DFT results

- diamond cubic silicon in Fd-3m, No. 227, cobalt substitutional (Co_Si), charge -2, spin 3/2, about Td symmetry, nucleus: Si with 4 Si at 2.35 to 2.36 Å, 3.84 Å from the atom with the most spin, mean of 12 alike: DD-PBE0 on HSE06 geometries (remark: sensitive to the k-mesh; rough, as it's sensitive to the k-mesh; the isotropic part lacks core polarization) ²⁹Si isotropic hf coupling (A_xx + A_yy + A_zz)/3 -5.45 MHz, b(²⁹Si) (A∥ = a + 2b) -0.75 MHz